Computed values

- tetragonal Ru₃Ti₄W (space group P4/mmm, no. 123): r2SCAN C11 389 GPa, C12 152 GPa, C13 134 GPa, C33 383 GPa, C44 90.6 GPa, C66 87.9 GPa
- monoclinic Ga₅Mg₂ (space group C2/m, no. 12): r2SCAN C11 79.3 GPa, C12 49.4 GPa, C13 45.9 GPa, C22 72.3 GPa, C23 52.1 GPa, C33 69.5 GPa